Computed values

BLYP run on CsYSSe in R3m, #160 finished: theoretical smallest direct gap = 2.488 eV